First-principles data

YZn (111) (Pm-3m)/SnS2 (0001) (P-3m1) junction by r²SCAN+rVV10 (remark: this method failed a lab check: work of separation) -> W_sep 4.27 J m-2
R-3 YI3(0001) on F-43m GaP(111)A, fit 2 by r²SCAN+rVV10 with HSE06 band edges -> valence band step from GaP to YI3 -0.469 eV, conduction band step from GaP to YI3 0.698 eV